Calculated properties

When Ca$_{2}$NiIrO$_{6}$ (C2/m, No. 12) is calculated with r2SCAN+U, the Bader partial charge averaged over Ca sites is 1.62 e, the Bader partial charge averaged over Ni sites is 1.40 e, the Bader partial charge averaged over Ir sites is 2.25 e and the Bader partial charge averaged over O sites is -1.15 e.